First-principles data

ωB97M-V//r2SCAN+rVV10 predicts that the reaction O-H* + O-ZrCl3* → (O)2ZrCl2* + HCl (later ligand exchange; following O-H* + ZrCl4 → O-ZrCl3* + HCl; the grafted Zr is bonded to one O and one OH of the surface) on amorphous SiO2 surface bearing 4.1 OH groups per nm² (1.45 nm² cell) (remark: r2SCAN+rVV10 missed its lab check on barriers; a higher saddle may lie on the way; one patch of a glass that a learned potential made; the saddle may be that of another motion) has a barrier height of 0.57 eV, a reverse barrier from the adsorbed products of 0.02 eV and an effective energy barrier including the desorption step (largest climb from any state to any later state) of 0.84 eV.

ωB97M-V//r2SCAN+rVV10 predicts that the reaction GeH4(g) + H* → GeH3* + H2(g) (exchange with a surface group; the molecule's Ge atom gives one of its own H atoms to the leaving group, and takes the surface's) at a surface Si atom that is rebonded to a step on H-terminated Si(001)-(2×1) stepped surface whose SB step edges are rebonded (4.73 nm² cell) (remark: not checked against measurements) has an activation energy from the adsorbed state of 2.19 eV, a TS energy vs. separated reactants of 1.91 eV, a reverse barrier from the adsorbed products of 2.16 eV and an effective energy barrier including the desorption step (largest climb from any state to any later state) of 2.19 eV.